Compound	Method	Result
As-doped a-Zr0.50Si0.50/Si contact (sample 2, dopant on Si site 1 in plane 3, with 4 Si neighbors)	PET-MAD (a learned potential, unrelaxed)	E_seg relative to the bulk -0.13 eV
attack on F(HO)2Si–OSiH3 by two HF molecules	CCSD(T) at the basis limit	activation barrier 0.136 eV; reaction energy -0.132 eV
Si-site Ga at the junction of amorphous Ti0.50(Si,Ge)0.50 with Si0.5Ge0.5 (sample no. 14, layer 2, site no. 1, local environment: 2 Ge, 2 Si)	r²SCAN (VASP, relaxed)	E_seg relative to the bulk -0.565 eV; Φ_Bn shift 0.189 eV; dopant-induced volume change ΔV 2.76 Å^3
monolayer Rh/Ir(111) surface with oxygen adsorbed from 50 L of O2 at 450 K	kinetic Monte Carlo on the mean of r²SCAN and BEEF-vdW	surface coverage of O atoms 0.50 ML
oxygen adsorbed on Mo(110) strained by +0.8%	BEEF-vdW (VASP, free layers: 2, layers: 4)	O adsorption energy at 1/4 ML coverage -4.09 eV; differential O adsorption energy from 1/4 to 1/2 ML -3.80 eV; energy of adsorption of additional oxygen from 1/2 up to 1 monolayer coverage -3.27 eV; ν(O–surface) at 1/4 ML coverage 463 cm⁻¹
indium atom replacing silicon at film site 10, with 4 titanium and 3 silicon neighbours, in wide sample 10 of an amorphous Ti0.50Si0.50 contact to silicon	DFT-r2SCAN	dopant-induced volume change ΔV 10.4 Å^3; energy remaining after the dopant is removed 0.00018 eV; residual volume change after dopant removal (absolute value) 0.36 Å^3
(20-23) grain boundary in Ru with C in hole 1 and C in hole 3 and S for its roomy atom and its tight atom taken out	PET-MAD (a learned potential)	segregation energy per point defect -0.893 eV; GB energy 0.824 J/m2; grain boundary expansion 1.09 Å
B-doped a-Ti0.50Si0.50/Si contact (sample 6, dopant on Si site 3 in plane 4, with 4 Si neighbors)	HSE06 + spin-orbit coupling	E_seg relative to the bulk -0.528 eV; Φ_Bn shift 0.817 eV
B in a void of the film (site 1, with 2 Pt as neighbours) at a contact of amorphous Pt0.50Si0.50 on Si, sample 3	HSE06 + spin-orbit coupling	E_seg relative to the bulk 0.133 eV; Φ_Bn shift -0.038 eV
C for Ge in plane 3 (site 1, with 4 Ge as neighbours) at a contact of amorphous Ni0.50Ge0.50 on Ge, sample 1	r²SCAN (VASP, relaxed)	E_seg relative to the bulk 0.0201 eV; Φ_Bn shift -0.0084 eV; dopant-induced volume change ΔV -15.9 Å^3
Si hopping along Si³⁺-O-Ge(for Si⁴⁺) at a Si(110)/SiO2 interface, model D (across 1: Si-O-Si 115°)	PET-MAD (a learned potential)	defect formation energy relative to the atom in c-Si 5.31 eV; reaction energy ΔE for the diffusion step -2.17 eV
Ge diffusion via the Si³⁺-NH-Ge path, with NH on the O site and Ge on the Si⁴⁺ site, at a -2.5%-strained Si(110)/SiO2 interface (model C, across site 3, ∠Si-O-Si = 130°)	PET-MAD (a learned potential)	defect formation energy relative to the atom in c-Si 4.31 eV; reaction energy ΔE for the diffusion step -1.51 eV
pathway for GaCl insertion into the H3Si-AsH2 bond	CCSD(T) at the basis limit	dissociation energy of the complex back to reactants 14.76 kJ/mol; ΔE‡ for insertion 134.60 kJ/mol; reaction energy ΔE -36.97 kJ/mol
gallium moving along the O-Al-O linkage formed by aluminum substitution for Si⁴⁺ at a rough interface between Si(001) and SiO2, in a cell of charge -1 (around site 19, Si-O-Si angles of 142° and 132°)	DFT-HSE06	ΔE_f referenced to the atom in the Si crystal and the host at the same charge q 0.0379 eV; migration barrier height ΔE_m 0.391 eV
O adsorbed on monolayer Os on Ru/Au(111)	PET-MAD (a learned potential)	O adsorption energy at 1/4 ML coverage -4.21 eV; differential O adsorption energy from 1/4 to 1/2 ML -3.60 eV; energy of adsorption of additional oxygen from 1/2 up to 1 monolayer coverage -2.89 eV; ν(O–surface) at 1/4 ML coverage 456 cm⁻¹
amorphous Ti0.50(Si,Ge)0.50 contact to Si0.5Ge0.5 with Al substituted for Si at film site 11 (coordinated to 7 Ti and 3 Si, wide sample 3)	a tunnelling model on r²SCAN (our DFT code, on VASP's structure)	log10 of the specific contact resistivity in Ω·cm² -9.06